First-principles data

| formula | space group | system | theory | work function [eV] |
|---|---|---|---|---|
| Rh8Al (110) surface | I4/mmm | 11.3 Å slab | PBEsol | 5.09 |
| RbIrTe2 (11-20) surface | R-3m | 6.2 Å slab | LDA | 3.41 |
| Ti4NbGa3 (100) surface | I4/mmm | 6.5 Å slab | HSE06 | 4.54 |
| YRuSn2 | - | (001) film, about 11 Å thick (on the ordered crystal's own axes) | TM | 4.06 |
| Mg3Y3Rh2Zn (10-10) surface | P-62m | 6.4 Å slab | WC | 2.60 |
| TaW2Mo (110) surface | P4mm | 6.7 Å slab | HSE06 | 4.82 |
| Fe4Co3 | - | slab cut parallel to the (001) plane, approximately 10 Å thick, {100} in cubic notation, with ruthenium replacing the outermost iron | LDA | 5.16 |
| Li2HgHF6 (100) surface | C2/m | 8.4 Å slab | r²SCAN | 7.92 |
| ZrNiGe (10-10) surface | P63mc | 3.5 Å slab | r²SCAN | 4.61 |
| MgCdSSe | P4/mmm | (110) surface, 8.2 Å film | PBEsol+D3(BJ) | 5.02 |
| Ti4InGeC2 (11-20) surface | P-6m2 | 7.7 Å slab | HISS | 3.39 |
| Cu2MoCl6 | - | 2D sheet | WC | 5.75 |